compound	system	theory	remark	adsorption energy of the reactant before it reacts (negative values mean binding) [eV]	energy of the separated products relative to the separated reactants [eV]	best-site reaction energy including product desorption, from separated reactants to separated products (best of the sites found) [eV]	pre-desorption reaction energy, from separated reactants to adsorbed products [eV]	E_des of the gaseous product [eV]
α-cristobalite SiO2(101) with 4.9 single silanols per nm²	reaction O-CrO2Cl* + H2O → O-CrO2(OH)* + HCl (co-reactant's ligand exchange; following O-H* + CrO2Cl2 → O-CrO2Cl* + HCl; the grafted Cr is bonded to one O of the surface), 1.63 nm² cell	HSE06-D3(BJ)//r²SCAN+rVV10	not checked against measurements	-0.66	0.26	0.12	-0.11	0.37